DFT results

Crystal, Space group, Case, Functional, Result
Hf4C2SeS, P-6m2, -, r2SCAN meta-GGA, N(EF) 0.14 per eV per atom
Li3US4, I4/mmm, -, r2SCAN meta-GGA, magnetic moment 0.00 μB/atom
Ge2Ta2O8(SO4), Cc, -, HSE06 hybrid DFT, theoretical electronic band gap 5.90 eV
MgRhAs, P4/nmm, -, r2SCAN meta-GGA, saturation magnetisation μ_0M_s 0.049 T; P(EF) 9 %
MgPd2Pt4, C2/m, -, r2SCAN meta-GGA, "L* value 87; CIELAB red-green coordinate a* 1; CIELAB b* (+ yellow, − blue) 3; C* (CIELAB color) 3"
Ba2NiIrIn4, Amm2, -, r2SCAN meta-GGA, N(EF) 0.51 per eV per atom
InVCl4, C2/c, -, r2SCAN+U+rVV10, Curie transition temperature 16 K; MFA critical temperature Tc 47 K; paramagnetic Curie–Weiss temperature 47 K; total magnon bandwidth W_mag 24 meV; spin-wave stiffness 19 meV Å²; exchange stiffness constant Aex 0.10 pJ/m
Cs2NiAtO6, C2/m, -, HSE06 hybrid DFT, theoretical minimum direct band gap 2.81 eV; theoretical E_gap with SO coupling 2.77 eV
Na4IrSbO6, C2, Mössbauer hyperfine parameters of 193Ir, r2SCAN meta-GGA, chemical isomer shift of Ir relative to iridium metal -2.15 mm/s
MnPdPtCu, F-43m, -, r2SCAN meta-GGA, magnitude of the spin contribution to the manganese magnetic moment in the presence of SOC 4.03 μB; magnitude of the spin contribution to the palladium magnetic moment in the presence of SOC 0.13 μB; magnitude of the spin contribution to the platinum magnetic moment in the presence of SOC 0.13 μB
Y6CdSi2S14, P3, -, r2SCAN meta-GGA, mh (∥ ab) 2.5 m_e; hole effective mass along the c axis 4.5 m_e
Ca11Pd4Ag9, Cmmm, -, r2SCAN meta-GGA, Bader volume averaged over Ca sites 14.8 Å^3; Bader volume averaged over Pd sites 27.7 Å^3; Bader volume averaged over Ag sites 33.1 Å^3